Simulation summary

formula & space group & case & theory & remark & result \\
\hline
Cu & Fm$\bar{3}$m & Cu-site Y at the (111) ISF & r2SCAN meta-GGA & - & yttrium Bader net charge at the nearest site to the fault plane 1.52 e; nearest-neighbour distance of Y at the site closest to the fault plane 2.658 angstrom; Bader charge on Y in the bulk-like region far from the fault 1.51 e; d$_{NN}$(Y) far from the fault 2.656 angstrom; relaxation volume Ω$_{rel}$ in the bulk-like region distant from the fault 16.7 Å3 \\
an isolated pair of neutral Li and Ag atoms & - & lowest electronic state found, relative to the separate atoms & scalar-relativistic CCSD(T) & not checked against measurements & interaction energy at a separation of 0.8 Å 68.83 eV; interaction energy at a separation of 0.9 Å 43.10 eV; interaction energy at a separation of 1 Å 26.92 eV; interaction energy at a separation of 1.1 Å 16.81 eV; interaction energy at a separation of 1.2 Å 10.47 eV; interaction energy at a separation of 1.3 Å 6.421 eV \\
Ga–As pair (neutral atoms, isolated) & - & lowest electronic state found, relative to the separated-atom limit & scalar-relativistic MP2 & not checked against measurements & interaction energy at a separation of 1.2 Å 39.30 eV; interaction energy at a separation of 1.3 Å 24.54 eV; interaction energy at a separation of 1.4 Å 15.02 eV; interaction energy at a separation of 1.5 Å 8.792 eV; interaction energy at a separation of 1.6 Å 4.730 eV; interaction energy at a separation of 1.8 Å 0.503 eV \\
t-ZrO$_{2}$ & - & W replacing Zr (W$_{Zr}$) & r²SCAN with HSE06 band edges & spin-orbit coupling matters here, and is left out; less sure for a partly filled d or f shell; the host's gap may be too narrow & E(2+/+) - E$_{VBM}$ 3.42 eV; E$_{CBM}$ - E(2+/+) 2.28 eV; E(+/0) - E$_{VBM}$ 3.81 eV; E$_{CBM}$ - E(+/0) 1.90 eV; E(0/4-) - E$_{VBM}$ 4.99 eV; E$_{CBM}$ - E(0/4-) 0.72 eV \\
amorphous In-Ga-Zn oxide (In:Ga:Zn = 4:2:3) & - & In atom (with a share of the trapped electrons; neighbours O at 2.17, 2.21 and 2.27 Å; nearest metal In at 2.89 Å; 3.73 Å from the defect) at interstitial H (charge -1; as a hydroxyl; nearest metals Zn at 2.4 Å, Zn at 2.4 Å, Ga at 2.5 Å, Zn at 2.6 Å and Ga at 2.8 Å) & r2SCAN meta-GGA & such values missed their lab check, which had only other elements; a learned potential made the glass; it may ionize in a larger cell; metals trap two of the electrons, and in HSE06 such forms are almost never as stable as charge +1 & indium-115 quadrupolar coupling C_Q 308 MHz; quadrupolar asymmetry 0.57 \\
reaction Ir(cyclo[CCH2CH2CHCHCH2CH2CH])(EtCp)* → Ir(EtCp)* + cyclo[CCH2CH2CHCHCH2CH2CH]* on Ir(111) & - & - & rev-vdW-DF2 & this method missed its lab check; no saddle was found on the path & energy of the highest point on the proposed path relative to the adsorbed reactant 1.37 eV \\
BCl$_{3}$ on the hydroxylated (0001) face of alpha-phase Al$_{2}$O$_{3}$ bearing 15.3 bridging OH nm⁻² & - & molecularly adsorbed at 0.73 per nm² & r²SCAN+rVV10 & a bond of the surface opens & minimum B-O distance between adsorbate B and surface O 1.47 angstrom; closest H···Cl hydrogen-bonding contact, surface O-H as donor 2.11 angstrom; largest B-Cl bond length change upon adsorption 0.149 angstrom \\
reaction Hhfac* → hfac* + H* on Ru(0001) & - & Hhfac: hexafluoroacetylacetone (enol), hfac: hexafluoroacetylacetonate & harmonic transition-state theory on optB88-vdW//rev-vdW-DF2 & the same calculation in rev-vdW-DF2 missed its lab check on barriers & decadic logarithm of the forward rate coefficient in s⁻¹ at 200 °C 6.4; decadic logarithm of the forward rate coefficient in s⁻¹ at 300 °C 7.6; decadic logarithm of the forward rate coefficient in s⁻¹ at 400 °C 8.4; log10 of the reverse rate constant in s⁻¹ at 300 °C, per site at unit coverages 2.7; log10 of the reactive sticking coefficient at 300 °C 0.0 \\